DFT results

Si(111):H with one H per top Si, etch step (*Si)GeBr3 + Br(g) → *Si• + GeBr4(g) (Br• breaking the last Ge-Si back bond, from the Ge side), 1.15 nm² cell
functional: HSE06-D3(BJ)//r2SCAN+rVV10 with a ωB97M-V cluster correction
remark: not checked against measurements
E_des of the gaseous product: 0.55 eV

α-cristobalite SiO2(101) with 4.9 single silanols per nm², reaction O-H* + HfCp(NMe2)3 → O-Hf(NMe2)3* + CpH (first ligand exchange), 1.63 nm² cell
functional: RPBE//r2SCAN+rVV10
remark: not checked against measurements; includes a rearrangement after desorption; other bonds change too
product desorption energy: -1.12 eV

β-Si3N4(0001) with mixed NH2 (6.0 per nm²) and NH (6.0 per nm²) termination, reaction N-H* + Hf(NEtMe)4 → N-Hf(NEtMe)3* + HNEtMe (first ligand exchange), 1.50 nm² cell
functional: RPBE//r2SCAN+rVV10
remark: not checked against measurements; includes a rearrangement after desorption
product desorption energy: -1.57 eV